Formula & System & Functional & Remark & Result \\
\hline
the reaction Rh(acac)(cod)* → Rh(cyclo[CH2CH2CHCHCH2CHCHCH])(acac)* + H* on Rh(111) precovered with 4.5 C2H5 per nm² & 1.57 nm² cell, acac: acetylacetonate, cod: 1,5-cyclooctadiene & harmonic transition-state theory on rev-vdW-DF2 & this method missed its lab check on clean surfaces' barriers; may be too fast, as any rise to the separated fragments isn't counted & log10 of the forward rate constant in s⁻¹ at 200 °C 5.4; log10 of the forward rate constant in s⁻¹ at 300 °C 6.6; log10 of the forward rate constant in s⁻¹ at 400 °C 7.6 \\
SiH(CH3)3(ads) → SiH(CH3)2(ads) + CH3(ads) on Br-covered Mo(110), initial Br coverage 5.3 atoms nm⁻² & simulation cell of 1.12 nm² in the surface plane & harmonic transition-state theory on RPBE//rev-vdW-DF2 & the layer rearranges into a higher form than its reference, and a lower one may exist; only an estimate, as no saddle converged; may be too fast, as any rise to the separated fragments isn't counted; the reactant is unbound in this method, so this means little & log10 of the forward rate constant in s⁻¹ at 200 °C -1.6; log10 of the forward rate constant in s⁻¹ at 300 °C 0.6; log10 of the forward rate constant in s⁻¹ at 400 °C 2.1 \\
the reaction SiH3N(CH3)2* → N(CH3)2* + SiH3* on Ru/Si-terminated CsCl-type RuSi(110) precovered with 4.1 N(CH3)2 per nm² & 0.97 nm² cell & harmonic transition-state theory on r²SCAN+rVV10//rev-vdW-DF2 & the same calculation in rev-vdW-DF2 missed its lab check on clean surfaces' barriers; the surface itself rearranges; the layer rearranges into a higher form than its reference, and a lower one may exist; a pose with a barely broken bond is lower; an adsorbed state may be short-lived; the saddle has no imaginary mode on a rigid slab; may be too fast, as any rise to the separated fragments isn't counted; further bonds break past the saddle & log10 of the forward rate constant in s⁻¹ at 200 °C -7.2; log10 of the forward rate constant in s⁻¹ at 300 °C -4.0; log10 of the forward rate constant in s⁻¹ at 400 °C -1.7 \\
CF(ads) → C(ads) + F(ads) on Pt(111) & - & harmonic transition-state theory on r²SCAN+rVV10//rev-vdW-DF2 & the same calculation in rev-vdW-DF2 missed its lab check on barriers & log10 of the forward rate constant in s⁻¹ at 200 °C -5.5; log10 of the forward rate constant in s⁻¹ at 300 °C -2.2; log10 of the forward rate constant in s⁻¹ at 400 °C 0.1; log10 of the reverse reaction rate per site in s⁻¹ at unit coverages and 300 °C 5.7 \\
conversion of TiI4* + Si* to TiI3* + SiI* over Ti5Si3(0001) with a mixed Si–Ti termination & - & harmonic transition-state theory on r²SCAN+rVV10//rev-vdW-DF2 & the same calculation in rev-vdW-DF2 missed its lab check on barriers; run without spin, with rev-vdW-DF2's change with spin added; the program warned about an electronic state; only an estimate, as no saddle converged & log10 of the forward reaction rate per site in s⁻¹ at unit coverages and 200 °C 5.9; log10 of the forward reaction rate per site in s⁻¹ at unit coverages and 300 °C 7.0; log10 of the forward reaction rate per site in s⁻¹ at unit coverages and 400 °C 7.8; log10 of the reverse reaction rate per site in s⁻¹ at unit coverages and 300 °C -0.8 \\
the reaction IrCl3* → IrCl2* + Cl* on Ir(111) precovered with 7.8 CO per nm² & 1.03 nm² cell & harmonic transition-state theory on RPBE//rev-vdW-DF2 & the layer rearranges into a higher form than its reference, and a lower one may exist; may be too fast, as any rise to the separated fragments isn't counted & log10 of the forward rate constant in s⁻¹ at 200 °C 6.3; log10 of the forward rate constant in s⁻¹ at 300 °C 7.4; log10 of the forward rate constant in s⁻¹ at 400 °C 8.1; common logarithm of the reaction probability per surface collision from the gas phase at 300 °C, layer blocking not included -5.2 \\
splitting of surface-bound BH2N(C(CH3)(NCH3))(CH3) into surface-bound BHN(C(CH3)(NCH3))(CH3) and one hydrogen adatom on the (10-15) face of ruthenium & - & harmonic transition-state theory on r²SCAN+rVV10//rev-vdW-DF2 & the same calculation in rev-vdW-DF2 missed its lab check on barriers; a lower, chelated state may have been missed & log10 of the forward rate constant in s⁻¹ at 200 °C 12.3; log10 of the forward rate constant in s⁻¹ at 300 °C 12.5; log10 of the forward rate constant in s⁻¹ at 400 °C 12.6 \\
Al(iPr-amd)(C2H5)2* → Al(C2H5)2* + iPr-amd* on NiAl(100) (Al-terminated) & iPr-amd: N,N'-diisopropylacetamidinate & harmonic transition-state theory on r²SCAN+rVV10//rev-vdW-DF2 & the same calculation in rev-vdW-DF2 missed its lab check on barriers; a bond is so stretched that an adsorbate may be little more than its pieces & log10 of the forward rate constant in s⁻¹ at 200 °C 7.7; log10 of the forward rate constant in s⁻¹ at 300 °C 8.7; log10 of the forward rate constant in s⁻¹ at 400 °C 9.4 \\
the reaction Mo(PF3)* → Mo* + PF3* on Si-terminated Mo5Si3(110) & - & harmonic transition-state theory on rev-vdW-DF2 & this method missed its lab check on barriers; a ligand is bound by another atom than usual & log10 of the forward rate constant in s⁻¹ at 200 °C 0.0; log10 of the forward rate constant in s⁻¹ at 300 °C 2.3; log10 of the forward rate constant in s⁻¹ at 400 °C 3.8 \\
the reaction ScCp2Cl* → ScCpCl* + (Cp)* on Al/Sc-terminated Al3Sc(111) precovered with 5.4 C2H5 per nm² & 2.03 nm² cell & harmonic transition-state theory on rev-vdW-DF2 & this method missed its lab check on clean surfaces' barriers; the layer rearranges into a higher form than its reference, and a lower one may exist; may be too fast, as any rise to the separated fragments isn't counted; DFT didn't follow the whole path & log10 of the forward rate constant in s⁻¹ at 200 °C -16.6; log10 of the forward rate constant in s⁻¹ at 300 °C -11.4; log10 of the forward rate constant in s⁻¹ at 400 °C -7.8; common logarithm of the reaction probability per surface collision from the gas phase at 300 °C, layer blocking not included -23.6 \\
elementary step Al(C2H5)3Br* → Al(C2H5)2Br* + C2H5* on the Al-terminated D0₂₃-ZrAl3(110) slab & - & harmonic transition-state theory on r²SCAN+rVV10//rev-vdW-DF2 & the same calculation in rev-vdW-DF2 missed its lab check on barriers & log10 of the forward rate constant in s⁻¹ at 200 °C 8.3; log10 of the forward rate constant in s⁻¹ at 300 °C 9.1; log10 of the forward rate constant in s⁻¹ at 400 °C 9.6; log10 of the reverse reaction rate per site in s⁻¹ at unit coverages and 300 °C 2.6 \\
dissociation of adsorbed cyclo[CCHCHCHCH] into adsorbed cyclo[CCCHCHCH] and adsorbed H on the Si/Ti-terminated C54-TiSi2(131) slab (axis convention a < b < c) & - & harmonic transition-state theory on optB88-vdW//rev-vdW-DF2 & the same calculation in rev-vdW-DF2 missed its lab check on barriers & log10 of the forward rate constant in s⁻¹ at 200 °C 3.9; log10 of the forward rate constant in s⁻¹ at 300 °C 5.6; log10 of the forward rate constant in s⁻¹ at 400 °C 6.7; log10 of the reverse reaction rate per site in s⁻¹ at unit coverages and 300 °C 5.3 \\
elementary step HI* + O* → OH* + I* on Ni2Al3(10-11) with Al termination & - & harmonic transition-state theory on r²SCAN+rVV10//rev-vdW-DF2 & the same calculation in rev-vdW-DF2 missed its lab check on barriers & log10 of the forward reaction rate per site in s⁻¹ at unit coverages and 200 °C 11.0; log10 of the forward reaction rate per site in s⁻¹ at unit coverages and 300 °C 11.2; log10 of the forward reaction rate per site in s⁻¹ at unit coverages and 400 °C 11.3; log10 of the reverse reaction rate per site in s⁻¹ at unit coverages and 300 °C -1.6 \\
reaction Cu(hfac)2* → Cu(CF3C(O)CC(CF3)O)(hfac)* + H* on Al/Cu-terminated η2-CuAl(001) (axes b < c < a) & hfac: hexafluoroacetylacetonate & harmonic transition-state theory on RPBE//rev-vdW-DF2 & it probably has a faster way to split; only an estimate, as no saddle converged; further bonds break past the saddle & log10 of the forward rate constant in s⁻¹ at 200 °C 0.3; log10 of the forward rate constant in s⁻¹ at 300 °C 2.5; log10 of the forward rate constant in s⁻¹ at 400 °C 4.1; log10 of the reverse reaction rate per site in s⁻¹ at unit coverages and 300 °C 1.9; reactive sticking coefficient at 300 °C (log10) 0.0 \\
*CH3CHO → *CH3CO + *H on the Al/Ru-terminated RuAl(110) facet & - & harmonic transition-state theory on optB88-vdW//rev-vdW-DF2 & the same calculation in rev-vdW-DF2 missed its lab check on barriers & log10 of the forward rate constant in s⁻¹ at 200 °C 13.0; log10 of the forward rate constant in s⁻¹ at 300 °C 13.0; log10 of the forward rate constant in s⁻¹ at 400 °C 12.9; log10 of the reverse reaction rate per site in s⁻¹ at unit coverages and 300 °C 7.1; reactive sticking coefficient at 300 °C (log10) 0.0 \\
CH3N* → CH3* + N* on the Ni/Si-terminated NiSi(010) surface (lattice parameters b < a < c) & - & harmonic transition-state theory on optB88-vdW//rev-vdW-DF2 & the same calculation in rev-vdW-DF2 missed its lab check on barriers & log10 of the forward rate constant in s⁻¹ at 200 °C -4.3; log10 of the forward rate constant in s⁻¹ at 300 °C -1.2; log10 of the forward rate constant in s⁻¹ at 400 °C 0.9; log10 of the reverse reaction rate per site in s⁻¹ at unit coverages and 300 °C -5.7 \\
formation of CH* and H* from CH2* on the Al/Ir-terminated IrAl(110) slab with Al(CH3) preadsorbed at a surface density of 5.9 nm⁻² & simulation cell of 1.02 nm² in the surface plane & harmonic transition-state theory on rev-vdW-DF2 & this method missed its lab check on clean surfaces' barriers; the layer rearranges into a higher form than its reference, and a lower one may exist; may be too fast, as any rise to the separated fragments isn't counted & log10 of the forward rate constant in s⁻¹ at 200 °C 6.1; log10 of the forward rate constant in s⁻¹ at 300 °C 7.4; log10 of the forward rate constant in s⁻¹ at 400 °C 8.3 \\
the reaction TiF4* → TiF3* + F* on Al-terminated Al3Ti(110) precovered with 7.1 CH3 per nm² & 1.4 nm² cell & harmonic transition-state theory on r²SCAN+rVV10//rev-vdW-DF2 & the same calculation in rev-vdW-DF2 missed its lab check on clean surfaces' barriers; the surface itself rearranges; the layer rearranges into a lower form than its reference; an adsorbed state may be short-lived; the layer has a lower arrangement that the search missed; counts from the reactant's rearranged layer; the top may be too high, as its layer is in a higher form than the reactant's; the search may have missed a lower arrangement of the layer; the layer is metastable; may be too fast, as any rise to the separated fragments isn't counted & log10 of the forward rate constant in s⁻¹ at 200 °C 1.8; log10 of the forward rate constant in s⁻¹ at 300 °C 3.7; log10 of the forward rate constant in s⁻¹ at 400 °C 5.0 \\
surface reaction AlClI3* → AlClI2* + I* over θ-CuAl2(101) (Al/Cu termination) & - & harmonic transition-state theory on r²SCAN+rVV10//rev-vdW-DF2 & the same calculation in rev-vdW-DF2 missed its lab check on barriers & log10 of the forward rate constant in s⁻¹ at 200 °C 11.1; log10 of the forward rate constant in s⁻¹ at 300 °C 11.4; log10 of the forward rate constant in s⁻¹ at 400 °C 11.5; log10 of the reverse reaction rate per site in s⁻¹ at unit coverages and 300 °C 0.8 \\
the reaction HfH(NH2)F* → HfH(NH2)* + F* on Hf/N-terminated HfN(100) & - & harmonic transition-state theory on RPBE//rev-vdW-DF2 & - & log10 of the forward rate constant in s⁻¹ at 200 °C 2.0; log10 of the forward rate constant in s⁻¹ at 300 °C 3.9; log10 of the forward rate constant in s⁻¹ at 400 °C 5.2; log10 of the reverse reaction rate per site in s⁻¹ at unit coverages and 300 °C 4.9 \\
reaction Si2H6* → SiH3SiH2* + H* on Si-terminated MnP-type RhSi(011) (axes b < a < c) precovered with 4.4 CH2CHCH2 per nm² & simulation cell of 1.58 nm² in the surface plane & harmonic transition-state theory on rev-vdW-DF2 & this method missed its lab check on clean surfaces' barriers; an adsorbed state may be short-lived; the barrier may be too high, as the path starts above the reactants' lowest state; the layer rearranges into a higher form than its reference, and a lower one may exist; the saddle is mainly another motion than the bond's breaking & log10 of the forward rate constant in s⁻¹ at 200 °C -1.1; log10 of the forward rate constant in s⁻¹ at 300 °C 0.9; log10 of the forward rate constant in s⁻¹ at 400 °C 2.3 \\
elementary step AlI3* → AlI2* + I* on Al3Ta(110) (Al termination) with N(CH3)2 pre-adsorbed at 3.6 per nm² & simulation cell of 1.4 nm² in the surface plane & harmonic transition-state theory on rev-vdW-DF2 & this method missed its lab check on clean surfaces' barriers; the layer rearranges into a higher form than its reference, and a lower one may exist; it may split as it lands; no saddle, and the path may rise further; may be too fast, as any rise to the separated fragments isn't counted & log10 of the forward rate constant in s⁻¹ at 200 °C 2.9; log10 of the forward rate constant in s⁻¹ at 300 °C 4.5; log10 of the forward rate constant in s⁻¹ at 400 °C 5.7 \\